DFT results

Within PBEsol, K2HgO2 in I4/mmm (+1% uniaxial strain along [110], other dimensions held) is found to have a static εr of 7.
In the lab, unstrained Si3N4 (β, P63/m) shows a static permittivity of 9.12 (at 10 GHz). Within r2SCAN+D4, beta-Si3N4 in P63/m (+1.6% biaxial strain in the (11-20) plane) is found to have a static εr of 8.
Within PBE, trigonal Ga5AlN6 in P31m (+1.5% biaxial strain in the (0001) plane) is found to have a static εr of 11.
Within PBEsol, tetragonal Cs2SrV4O12 in P4/mmm (at 1.5 GPa) is found to have a static εr of 8.
Experiment gives unstrained AlP (F-43m) a static permittivity of 9.8 (300 K). wurtzite AlP in P63mc (on the lattice of GaP) was studied in PBE, where its static εr equals 10.
Measurements on HfO2 (P21/c) find a static permittivity of 18 (monoclinic, 298 K, approximate). Within PBEsol, baddeleyite-type HfO2 is found to have a static εr of 18.
Within PBEsol, rhombohedral ordered KCl0.75Br0.25 in R-3m (+1% biaxial strain in the (0001) plane) is found to have a static εr of 5.
Within PBEsol, kalsilite (KAlSiO4) in P63 (-1% biaxial strain in the (0001) plane) is found to have a static εr of 6.
MgZnO2 in P3m1 (-2% biaxial strain in the (10-10) plane) was studied in PBEsol, where its static εr equals 16.
In experiments on unstrained AlSb (F-43m), the static permittivity is 11.21 (300 K, from infrared measurement). Within LDA, zinc-blende AlSb (+1.5% biaxial strain in the (001) plane) is found to have a static εr of 13.
hexagonal NaO in P-62m (-2.4% biaxial strain in the (11-20) plane, other dimensions held) was studied in PBE, where its static εr equals 6.
Within r²SCAN, marcasite-type OsP2 (-2% uniaxial strain along [100]) (remark: doubtful) is found to have a static εr of 27.